When TiPt5 (space group P2/m) is calculated with r2SCAN, the lattice parameter a is 3.889 Å, the length of lattice vector b is 3.979 Å, the lattice parameter c is 6.206 Å, the ρ_calc is 18.63 g/cm3, the nearest-neighbor distance averaged over all atoms is 2.719 Å and the mean nearest-neighbour (NN) distance of titanium for a coordination number of 12 is 2.753 Å.
We ran r2SCAN on HfTi2Zn3 (space group P4/mmm) and found that its lattice parameter a is 3.173 Å, its lattice parameter c is 9.543 Å, its ρ_calc is 8.130 g/cm3, its nearest-neighbor distance averaged over all atoms is 2.726 Å and its minimum atomic pair distance r_min is 2.701 Å.
We ran r2SCAN on Co substituting for Ni in NiAl7 (space group Fm-3m) (1 in 4) and found that its lattice parameter a is 7.792 Å, its average of the 12 shortest interatomic distances from the doping site is 2.735 Å and its volume change per atom is -0.276 %.
We ran r2SCAN on Ba7Al10 (space group R-3m) and found that its lattice parameter a is 6.057 Å and its lattice parameter c is 49.40 Å.
We ran r2SCAN on Si6C5Ge (space group C222) and found that its lattice parameter a is 4.563 Å, its length of lattice vector b is 13.60 Å and its lattice parameter c is 4.561 Å.
When InAl7P3As5 (space group Cm) is calculated with r2SCAN, the lattice parameter a is 17.44 Å, the length of lattice vector b is 3.998 Å and the lattice parameter c is 13.26 Å.
When Mo substituting for Ti (site 1 of 2) in Ti4SnC2Se (space group P-6m2) (1 in 16) is calculated with r2SCAN, the lattice parameter a is 3.223 Å, the lattice parameter c is 12.63 Å, the average of the 3 shortest interatomic distances from the doping site is 2.158 Å and the volume change per atom is 0.192 %.
We ran r2SCAN on a Sn-on-P substitution (site 3 of 5) in In4Al4P7As (space group P2) (1-in-14 replacement) and found that its lattice parameter a is 5.700 Å, its length of lattice vector b is 5.733 Å, its lattice parameter c is 11.61 Å, its average of the 4 shortest interatomic distances from the doping site is 2.681 Å and its volume change per atom is 2.120 %.
We ran r2SCAN on a Ti-on-vanadium substitution in CaVB4 (space group P6/mmm) (1-in-4 replacement) and found that its lattice parameter a is 3.059 Å, its lattice parameter c is 7.262 Å, its average of the 12 shortest interatomic distances from the doping site is 2.350 Å and its volume change per atom is 1.389 %.
When a Ni-on-Pd substitution in half-Heusler ZrPdGe (space group F-43m) (1-in-16 replacement) is calculated with r2SCAN, the lattice parameter a is 6.117 Å, the average of the 8 shortest interatomic distances from the doping site is 2.577 Å and the volume change per atom is -0.783 %.
We ran r2SCAN on ScCu2Si2 (space group I4/mmm) and found that its lattice parameter a is 3.804 Å and its lattice parameter c is 10.03 Å.
When Ga6NP5 (space group P3m1) is calculated with r2SCAN, the lattice parameter a is 3.759 Å and the lattice parameter c is 18.38 Å.
When Pt substituting for Pd in PdNi3GeSi (space group P3m1) (1 in 6) is calculated with r2SCAN, the lattice parameter a is 3.954 Å, the lattice parameter c is 5.322 Å, the average of the 14 shortest interatomic distances from the doping site is 2.694 Å and the volume change per atom is 0.027 %.
When an As-on-N substitution in ScZrN2 (space group R-3m) (1-in-14 replacement) is calculated with r2SCAN, the lattice parameter a is 3.264 Å, the lattice parameter c is 15.99 Å, the average of the 6 shortest interatomic distances from the doping site is 2.485 Å and the volume change per atom is 5.007 %.
When Zr2ZnIn (space group Fmmm) is calculated with PBEsol, the lattice parameter a is 6.125 Å, the length of lattice vector b is 6.130 Å, the lattice parameter c is 8.346 Å, the ρ_calc is 7.687 g/cm3, the nearest-neighbor distance averaged over all atoms is 3.008 Å and the mean nearest-neighbour (NN) distance of indium for a coordination number of 12 is 3.026 Å.
We ran r2SCAN on a S-on-As substitution in BaMgAsH (space group P3m1) (1-in-9 replacement) and found that its lattice parameter a is 4.475 Å, its lattice parameter c is 5.218 Å, its average of the 3 shortest interatomic distances from the doping site is 2.570 Å and its volume change per atom is 0.539 %.
We ran HSE06 on a Cd-on-Tl substitution (site 1 of 2) in Tl6SI4 (space group P4/mnc) (1-in-24 replacement) and found that its lattice parameter a is 9.452 Å, its lattice parameter c is 9.889 Å, its mean nearest-neighbor distance dNN of the dopant site is 2.603 Å and its volume change per atom is -0.624 %.
When a Ti-on-In substitution (6-fold site) in brownmillerite Sr2In2O5 (space group Ima2) (1-in-8 replacement) is calculated with r2SCAN, the lattice parameter a is 16.04 Å, the length of lattice vector b is 5.968 Å, the lattice parameter c is 5.768 Å, the average of the 6 shortest interatomic distances from the doping site is 1.991 Å and the volume change per atom is -1.709 %.
We ran r2SCAN on a Mn-on-Ti substitution (next to 8 Pt, 2 Ta and 2 Ti) in Ti2TaPt3 (space group Imma) (1-in-12 replacement) (remark: doubtful: the cells may be in different spin or electronic states, so their differences needn't come from the stated change) and found that its lattice parameter a is 3.969 Å, its length of lattice vector b is 7.907 Å, its lattice parameter c is 11.90 Å, its average of the 12 shortest interatomic distances from the doping site is 2.799 Å and its volume change per atom is 0.018 %.
We ran r2SCAN+D3(BJ) on a Na-on-Se substitution (site 2 of 2) in epsilon-indium monoselenide (space group P-6m2) (1-in-16 replacement) and found that its lattice parameter a is 4.000 Å, its lattice parameter c is 17.05 Å, its average of the 3 shortest interatomic distances from the doping site is 3.001 Å and its volume change per atom is -0.149 %.
We ran r2SCAN on P substituting for B in SrPt2B (space group P3212) (1 in 9) and found that its lattice parameter a is 5.691 Å, its lattice parameter c is 7.590 Å, its average of the 4 shortest interatomic distances from the doping site is 2.313 Å and its volume change per atom is 1.589 %.
When Ti2CoIn (space group P-1) is calculated with r2SCAN, the lattice parameter a is 3.094 Å, the length of lattice vector b is 6.457 Å, the lattice parameter c is 6.935 Å, the ρ_calc is 6.701 g/cm3, the nearest-neighbor distance averaged over all atoms is 2.450 Å and the mean nearest-neighbour (NN) distance of cobalt for a coordination number of 9 is 2.537 Å.
We ran r2SCAN on a Co-on-Zr substitution (12-fold site) in Zr5Te4 (space group I4/m) (1-in-15 replacement) and found that its lattice parameter a is 10.78 Å, its lattice parameter c is 3.874 Å, its average of the 12 shortest interatomic distances from the doping site is 3.091 Å and its volume change per atom is -1.625 %.
We ran r2SCAN on Mo2CSi (space group P-6m2) and found that its lattice parameter a is 2.978 Å and its lattice parameter c is 6.500 Å.
When CdTe (cadmium telluride) (space group Pbca) is calculated with HSE06, the lattice parameter a is 7.928 Å, the length of lattice vector b is 9.296 Å, the lattice parameter c is 8.091 Å, the ρ_calc is 5.347 g/cm3, the nearest-neighbor distance averaged over all atoms is 2.821 Å and the minimum atomic pair distance r_min is 2.821 Å. In the lab, CdTe (F-43m) shows a density of 5.85 g/cm³ (300 K).
When Ti2CSb (space group P63/mmc) is calculated with r2SCAN, the lattice parameter a is 3.239 Å, the lattice parameter c is 13.14 Å, the ρ_calc is 6.384 g/cm3, the nearest-neighbor distance averaged over all atoms is 2.343 Å and the minimum atomic pair distance r_min is 2.161 Å.
We ran r2SCAN on Cu substituting for Ag (10-fold site) in SrAg8Ga4 (space group P-1) (1 in 16) and found that its lattice parameter a is 5.280 Å, its length of lattice vector b is 7.143 Å, its lattice parameter c is 7.143 Å, its average of the 10 shortest interatomic distances from the doping site is 2.777 Å and its volume change per atom is -1.395 %.
When FeAu4 (space group I4/mmm) is calculated with r2SCAN, the lattice parameter a is 2.874 Å, the lattice parameter c is 20.10 Å, the ρ_calc is 16.88 g/cm3, the nearest-neighbor distance averaged over all atoms is 2.786 Å and the minimum atomic pair distance r_min is 2.727 Å.
When Li2ZnCdAs2 (space group P-4m2) is calculated with PBEsol, the lattice parameter a is 4.285 Å, the lattice parameter c is 6.067 Å, the ρ_calc is 5.090 g/cm3, the nearest-neighbor distance averaged over all atoms is 2.606 Å and the mean nearest-neighbour (NN) distance of zinc for a coordination number of 4 is 2.565 Å.
We ran r2SCAN on F substituting for O (next to 2 Ca and 3 In) in CaIn2O4 (space group Cmcm) (1 in 16) and found that its lattice parameter a is 3.228 Å, its length of lattice vector b is 10.65 Å, its lattice parameter c is 10.52 Å, its average of the 5 shortest interatomic distances from the doping site is 2.426 Å and its volume change per atom is 2.229 %.
When a Bi-on-Pb substitution in Mg2PbMnO6 (space group R3) (1-in-4 replacement) is calculated with r2SCAN, the lattice parameter a is 5.188 Å, the lattice parameter c is 13.91 Å, the average of the 6 shortest interatomic distances from the doping site is 2.243 Å and the volume change per atom is 0.603 %.
We ran r2SCAN on Li2MgIr (space group P-43m) and found that its lattice parameter a is 6.153 Å.